When titanium at the Σ5 (210)[001] symmetric tilt grain boundary in fcc aluminum (substituting for Al 2.0 Å from the boundary plane, one solute atom per 0.89 nm²) is calculated with r2SCAN meta-GGA (remark: this method missed its lab check; may depend on the cell's size), the segregation energy relative to a substitutional site in bulk Al (negative = favorable segregation) is 0.40 eV.